{"compound": "zirconium nitride", "space_group": "Fm3̄m", "system": "self-supporting film (orientation (100), thickness 2.29 nm), 10-layer slab", "method": "RPBE on rescaled r²SCAN geometries", "DOS at EF [states/(eV atom)]": 0.351}